Computed values

r2SCAN gives W₇Ge₃ in P4/nmm (treated as non-magnetic) a formation energy of 0.07 eV per atom.

r2SCAN gives Nb₂Cr₂Mn₂Ga₃C₃ in C2/c a modulus of elasticity in shear of 98 GPa and a Young's modulus of 239 GPa.

r2SCAN gives AlBO3 in C2/c a modulus of elasticity in shear of 178 GPa and a Young's modulus of 432 GPa.

r2SCAN gives HfNb₄C₅ in I4/m a volume of 11.5 Å³/atom.